{"compound": "polar orthorhombic (Pca21) HfO2", "system": "(101) film at -1% biaxial strain, uniform polarization reversal with the polar and spacer layers swapping roles", "method": "DFT-PBEsol", "remark": "not checked against measurements", "ferroelectric switching energy barrier [meV per formula unit]": 59.3, "spontaneous polarization P_s (half the switched charge along c) [μC/cm2]": 56.4}
{"compound": "polar orthorhombic (Pca21) Hf0.5Zr0.5O2 with Ga on 6.25% of the cation sites and compensating vacancies on 1.56% of the O sites", "system": "(111) film at +1% biaxial strain, one quasi-random Hf15Zr15Ga2O63 cell, uniform polarization reversal with the polar and spacer layers swapping roles", "method": "r²SCAN+rVV10", "remark": "not checked against measurements", "ferroelectric switching energy barrier [meV per formula unit]": 42.1, "reaction energy of polarization switching, E_final − E_initial, without dopant rearrangement [meV per formula unit]": 24.2, "spontaneous polarization P_s (half the switched charge along c) [μC/cm2]": 42.7, "out-of-plane P_s [μC/cm2]": 24.6}
{"compound": "wurtzite-type GaN", "system": "(0001) film at +1% biaxial strain, uniform polarization reversal through the layered hexagonal structure", "method": "DFT (LDA)", "remark": "not checked against measurements", "ferroelectric switching energy barrier [meV per formula unit]": 534.3}
{"compound": "wurtzite ZnO with In on 4.17% of the cation sites and compensating vacancies on 2.08% of the cation sites", "system": "stress-free, one quasi-random Zn45In2O48 cell, uniform polarization reversal through the layered hexagonal structure", "method": "DFT-r2SCAN", "remark": "not checked against measurements", "ferroelectric switching energy barrier [meV per formula unit]": 94.8, "reaction energy of polarization switching, E_final − E_initial, without dopant rearrangement [meV per formula unit]": -0.8, "spontaneous polarization P_s (half the switched charge along c) [μC/cm2]": 81.7}
{"compound": "wurtzite GaN with Sc on 16.7% of the cation sites", "system": "(0001) film at +3% biaxial strain, one quasi-random Ga40Sc8N48 cell, uniform polarization reversal through the layered hexagonal structure", "method": "DFT (LDA)", "remark": "not checked against measurements", "ferroelectric switching energy barrier [meV per formula unit]": 290.2, "reaction energy of polarization switching, E_final − E_initial, without dopant rearrangement [meV per formula unit]": 0.0}
{"compound": "Pca2_1 HfO2:Ca with 3.12% Ca on the cation sublattice and 1.56% compensating plus 1.56% uncompensated V_O on the O sublattice", "system": "stress-free, one quasi-random Hf31CaO62 cell, uniform polarization reversal with the polar and spacer layers swapping roles", "method": "r²SCAN+rVV10", "remark": "not checked against measurements", "ferroelectric switching energy barrier [meV per formula unit]": 71.8, "reaction energy of polarization switching, E_final − E_initial, without dopant rearrangement [meV per formula unit]": 22.5, "spontaneous polarization P_s (half the switched charge along c) [μC/cm2]": 51.1}
{"compound": "Hf0.5Zr0.5O2 in the polar orthorhombic Pca2_1 structure with Al replacing 3.12% and Ga replacing 3.12% of the cations, charge-balanced by vacancies on 1.56% of the O sites", "system": "stress-free, one quasi-random Hf15Zr15AlGaO63 cell, lowest unconstrained path found for polarization reversal in 32 formula units", "method": "HSE06 on r²SCAN+rVV10 geometries", "remark": "not checked against measurements", "ferroelectric switching energy barrier [meV per formula unit]": 27.6}
{"compound": "polar orthorhombic (Pca21) HfO2 with Ba on 3.12% of the cation sites and compensating vacancies on 1.56% of the O sites", "system": "(111) film at 0% biaxial strain, one quasi-random Hf31BaO63 cell, lowest unconstrained path found for polarization reversal in 32 formula units", "method": "DFT-PBEsol", "remark": "not checked against measurements", "ferroelectric switching energy barrier [meV per formula unit]": 47.1}
{"compound": "polar orthorhombic (Pca21) ZrO2 with Ga on 6.25% of the cation sites and compensating vacancies on 1.56% of the O sites", "system": "stress-free, one quasi-random Zr30Ga2O63 cell, lowest unconstrained path found for polarization reversal in 32 formula units", "method": "HSE06 on r²SCAN+rVV10 geometries", "remark": "not checked against measurements", "ferroelectric switching energy barrier [meV per formula unit]": 21.5}
{"compound": "wz-AlN with a cation-site Lu concentration of 16.7%", "system": "(0001) film at -3% biaxial strain, one quasi-random Al40Lu8N48 cell, lowest unconstrained path found for polarization reversal in 48 formula units", "method": "r²SCAN+rVV10", "remark": "not checked against measurements", "ferroelectric switching energy barrier [meV per formula unit]": 83.6}
{"compound": "polar orthorhombic (Pca21) Hf0.5Zr0.5O2 with Ca on 3.12% of the cation sites and compensating vacancies on 1.56% of the O sites", "system": "(001) film at 0% biaxial strain, one quasi-random Zr16Hf15CaO63 cell, uniform polarization reversal with the polar and spacer layers swapping roles", "method": "r²SCAN+rVV10", "remark": "not checked against measurements", "ferroelectric switching energy barrier [meV per formula unit]": 55.2, "reaction energy of polarization switching, E_final − E_initial, without dopant rearrangement [meV per formula unit]": 17.1, "spontaneous polarization P_s (half the switched charge along c) [μC/cm2]": 49.6}
{"compound": "polar orthorhombic (Pca21) ZrO2 with Cr on 12.5% of the cation sites and compensating vacancies on 3.12% of the O sites", "system": "stress-free, one quasi-random Zr28Cr4O62 cell, uniform polarization reversal with oxygen crossing the cation planes, through Pbcm", "method": "HSE06 on r²SCAN+rVV10 geometries", "remark": "not checked against measurements; includes an atom's hop to another site", "ferroelectric switching energy barrier [meV per formula unit]": 165.4}
{"compound": "polar orthorhombic (Pca21) HfO2 with Sc on 6.25% of the cation sites, compensating vacancies on 1.56% of the O sites and uncompensated vacancies on 1.56% of the O sites", "system": "stress-free, one quasi-random Hf30Sc2O62 cell, uniform polarization reversal with the polar and spacer layers swapping roles", "method": "r²SCAN+rVV10", "remark": "not checked against measurements; another path to the same state is lower", "ferroelectric switching energy barrier [meV per formula unit]": 106.9}
{"compound": "polar orthorhombic (space group No. 29, Pca2_1) Hf0.5Zr0.5O2 containing W on 6.25% of cation sites and compensating cation-site vacancies on 3.12% of cation sites", "system": "stress-free, one quasi-random Zr15Hf14W2O64 cell, lowest unconstrained path found for polarization reversal in 32 formula units", "method": "r²SCAN+rVV10", "remark": "not checked against measurements", "ferroelectric switching energy barrier [meV per formula unit]": 33.1}
{"compound": "polar orthorhombic (Pca21) ZrO2 with Ca on 3.12% of the cation sites and compensating vacancies on 1.56% of the O sites", "system": "(111) film at -3% biaxial strain, one quasi-random Zr31CaO63 cell, uniform polarization reversal with oxygen crossing the cation planes, through Pbcm", "method": "HSE06 on r²SCAN+rVV10 geometries", "remark": "not checked against measurements", "ferroelectric switching energy barrier [meV per formula unit]": 140.0}
{"compound": "polar orthorhombic Pca21 phase of HfO2 in which aluminum replaces 6.25% of the cations, filling consecutive cation planes normal to c one at a time, and 1.56% of the oxygen atoms are removed for charge balance", "system": "stress-free, Hf30Al2O63 cell, uniform polarization reversal through the tetragonal structure", "method": "DFT-PBEsol", "remark": "not checked against measurements; the tetragonal structure is distorted", "ferroelectric switching energy barrier [meV per formula unit]": 67.6, "reaction energy of polarization switching, E_final − E_initial, without dopant rearrangement [meV per formula unit]": 40.9, "spontaneous polarization P_s (half the switched charge along c) [μC/cm2]": 47.4}
{"compound": "polar orthorhombic (Pca21) ZrO2 with Pb on 6.25% of the cation sites and compensating vacancies on 3.12% of the O sites", "system": "stress-free, one quasi-random Zr30Pb2O62 cell, uniform polarization reversal with oxygen crossing the cation planes, through Pbcm", "method": "HSE06 on r²SCAN+rVV10 geometries", "remark": "not checked against measurements", "ferroelectric switching energy barrier [meV per formula unit]": 144.9}
{"compound": "wz-AlN with a cation-site Gd concentration of 16.7%", "system": "(0001) film at +3% biaxial strain, one quasi-random Al40Gd8N48 cell, uniform polarization reversal through the layered hexagonal structure", "method": "r²SCAN+rVV10", "remark": "not checked against measurements", "ferroelectric switching energy barrier [meV per formula unit]": 256.8, "reaction energy of polarization switching, E_final − E_initial, without dopant rearrangement [meV per formula unit]": 3.9}
{"compound": "Ce-alloyed polar Pca2₁ HfO2 with Ce on 3.12% of cation sites", "system": "stress-free, one quasi-random Hf31CeO64 cell, uniform polarization reversal with the polar and spacer layers swapping roles", "method": "r²SCAN+rVV10", "remark": "not checked against measurements; another path to the same state is lower", "ferroelectric switching energy barrier [meV per formula unit]": 88.3}
{"compound": "Te-alloyed polar Pca2₁ ZrO2 with Te on 12.5% of cation sites", "system": "stress-free, one quasi-random Zr28Te4O64 cell, uniform polarization reversal with the polar and spacer layers swapping roles", "method": "DFT (LDA)", "remark": "not checked against measurements", "ferroelectric switching energy barrier [meV per formula unit]": 74.4, "reaction energy of polarization switching, E_final − E_initial, without dopant rearrangement [meV per formula unit]": 6.9, "spontaneous polarization P_s (half the switched charge along c) [μC/cm2]": 47.2}
{"compound": "wurtzite-type Zn0.67Mg0.33O containing Y at 8.33% of cation sites and charge-balancing cation vacancies at 4.17% of cation sites", "system": "stress-free, one quasi-random Zn26Mg16Y4O48 cell, uniform polarization reversal through the layered hexagonal structure", "method": "r²SCAN+rVV10", "remark": "not checked against measurements; includes an atom's hop to another site", "ferroelectric switching energy barrier [meV per formula unit]": 47.6, "reaction energy of polarization switching, E_final − E_initial, without dopant rearrangement [meV per formula unit]": 1.7}
{"compound": "wz-GaN with a cation-site In concentration of 8.33%", "system": "stress-free, one quasi-random Ga44In4N48 cell, uniform polarization reversal through the layered hexagonal structure", "method": "DFT-PBEsol", "remark": "not checked against measurements", "ferroelectric switching energy barrier [meV per formula unit]": 452.6, "reaction energy of polarization switching, E_final − E_initial, without dopant rearrangement [meV per formula unit]": 0.0, "spontaneous polarization P_s (half the switched charge along c) [μC/cm2]": 131.1}
{"compound": "Hf0.5Zr0.5O2 in the polar orthorhombic Pca2_1 structure with Gd replacing 3.12% and Sc replacing 3.12% of the cations, charge-balanced by vacancies on 1.56% of the O sites", "system": "stress-free, one quasi-random Hf15Zr15GdScO63 cell, uniform polarization reversal with the polar and spacer layers swapping roles", "method": "HSE06 on r²SCAN+rVV10 geometries", "remark": "not checked against measurements; the band's highest image may be no saddle; may be too low, as this method's own top may lie elsewhere; another path to the same state is lower", "ferroelectric switching energy barrier [meV per formula unit]": 48.7}
{"compound": "polar orthorhombic (Pca21) Hf0.5Zr0.5O2", "system": "(001) film at -1% biaxial strain, one quasi-random Hf16Zr16O64 cell, uniform polarization reversal with oxygen crossing the cation planes, through Pbcm", "method": "HSE06 on r²SCAN+rVV10 geometries", "remark": "not checked against measurements", "ferroelectric switching energy barrier [meV per formula unit]": 178.3}
{"compound": "polar orthorhombic (Pca2_1) HfO2, Zr on 25% of cation sites, dopants filling adjacent cation planes in turn, planes normal to the polar phase's c axis", "system": "stress-free, Hf24Zr8O64 cell, uniform polarization reversal through the tetragonal structure", "method": "DFT-r2SCAN", "remark": "not checked against measurements", "ferroelectric switching energy barrier [meV per formula unit]": 72.6, "reaction energy of polarization switching, E_final − E_initial, without dopant rearrangement [meV per formula unit]": 0.0, "spontaneous polarization P_s (half the switched charge along c) [μC/cm2]": 52.1}
{"compound": "wurtzite AlN with In on 50% of the cation sites", "system": "stress-free, one quasi-random Al24In24N48 cell, uniform polarization reversal through the layered hexagonal structure", "method": "r²SCAN+rVV10", "remark": "not checked against measurements", "ferroelectric switching energy barrier [meV per formula unit]": 335.5, "reaction energy of polarization switching, E_final − E_initial, without dopant rearrangement [meV per formula unit]": 1.3, "spontaneous polarization P_s (half the switched charge along c) [μC/cm2]": 120.1}
{"compound": "polar orthorhombic (Pca21) ZrO2 with Ba on 3.12% of the cation sites and compensating vacancies on 1.56% of the O sites", "system": "(001) film at +1% biaxial strain, one quasi-random Zr31BaO63 cell, uniform polarization reversal with oxygen crossing the cation planes, through Pbcm", "method": "DFT (LDA)", "remark": "not checked against measurements", "ferroelectric switching energy barrier [meV per formula unit]": 127.9, "reaction energy of polarization switching, E_final − E_initial, without dopant rearrangement [meV per formula unit]": -0.1, "spontaneous polarization P_s (half the switched charge along c) [μC/cm2]": 63.9}
{"compound": "polar orthorhombic (Pca21) HfO2 with Dy on 12.5% of the cation sites and compensating vacancies on 3.12% of the O sites", "system": "stress-free, one quasi-random Hf28Dy4O62 cell, uniform polarization reversal through the tetragonal structure", "method": "DFT-r2SCAN", "remark": "not checked against measurements", "ferroelectric switching energy barrier [meV per formula unit]": 43.5, "reaction energy of polarization switching, E_final − E_initial, without dopant rearrangement [meV per formula unit]": 37.4, "spontaneous polarization P_s (half the switched charge along c) [μC/cm2]": 36.6}
{"compound": "wz-Al0.75Sc0.25N with a cation-site Ga concentration of 8.33%", "system": "stress-free, one quasi-random Al32Sc12Ga4N48 cell, uniform polarization reversal through the layered hexagonal structure", "method": "DFT-PBEsol", "remark": "not checked against measurements", "ferroelectric switching energy barrier [meV per formula unit]": 106.4, "reaction energy of polarization switching, E_final − E_initial, without dopant rearrangement [meV per formula unit]": 4.5}
{"compound": "wz-AlN with a cation-site Sc concentration of 33.3%", "system": "(0001) film at -2% biaxial strain, one quasi-random Al32Sc16N48 cell, lowest unconstrained path found for polarization reversal in 48 formula units", "method": "DFT-PBEsol", "remark": "not checked against measurements", "ferroelectric switching energy barrier [meV per formula unit]": 67.8}
{"compound": "wurtzite AlN with Gd on 33.3% of the cation sites", "system": "(0001) film at -3% biaxial strain, one quasi-random Al32Gd16N48 cell, uniform polarization reversal through the layered hexagonal structure", "method": "r²SCAN+rVV10", "remark": "not checked against measurements", "ferroelectric switching energy barrier [meV per formula unit]": 471.7, "reaction energy of polarization switching, E_final − E_initial, without dopant rearrangement [meV per formula unit]": 7.4}
{"compound": "wz-GaN with a cation-site B concentration of 8.33%", "system": "(0001) film at -1% biaxial strain, one quasi-random Ga44B4N48 cell, lowest unconstrained path found for polarization reversal in 48 formula units", "method": "DFT-r2SCAN", "remark": "not checked against measurements", "ferroelectric switching energy barrier [meV per formula unit]": 114.0}